Calculations on the etch step (*O)Si(CH3)3 + HF(g) + NH3(g) → *OH + NH3(g) + SiF(CH3)3(g) (HF breaking the last Si-O back bond, with NH3 as the proton's relay) on α-cristobalite SiO2(101) surface with 4.9 single silanols/nm² (in-plane cell area of 1.63 nm²) with r2SCAN+rVV10 (remark: other bonds change too; the saddle covers only a later part of the step) yield a Si-F distance at the transition state (a bond that the reaction forms) of 1.74 Å, a N-H distance at the transition state (a bond that the reaction forms) of 1.02 Å, a O-H distance at the transition state (a bond that the reaction forms) of 1.54 Å, a scissile F–H bond length in the transition structure of 2.69 Å, a scissile N–H bond length in the transition structure of 1.08 Å and a scissile Si–O bond length in the transition structure of 1.95 Å.